{"formula": "Cu4Pd", "sg": "I4/m", "case": "+1.5% uniaxial strain parallel to [001]", "xc": "DFT (PBEsol)", "remark": "without LO-TO splitting", "highest-frequency Γ mode without LO–TO splitting [1/cm]": 232}